Simulation summary

monoclinic hafnium(IV) oxide, defect pair of Nb substituting for Hf and a H interstitial defect (Nb_Hf–Hᵢ), charge -1, spin 1/2, about C1 symmetry, nucleus: Nb with 1 H at 1.76 Å and 7 O at 2.08 to 2.32 Å, part of the defect and with the most spin; DD-PBE0 on HSE06 geometries (remark: not checked against measurements); ⁹³Nb quadrupolar coupling constant (CQ): -45.9 MHz
baddeleyite (zirconium(IV) oxide), defect pair of Nb substituting for Zr and a F interstitial defect (Nb_Zr–Fᵢ), charge -2, spin 1, about C1 symmetry, nucleus: Nb with 7 O at 2.07 to 2.35 Å, part of the defect and with the most spin; DD-PBE0 on HSE06 geometries (remark: not checked against measurements); ⁹³Nb quadrupolar coupling constant (CQ): -60.2 MHz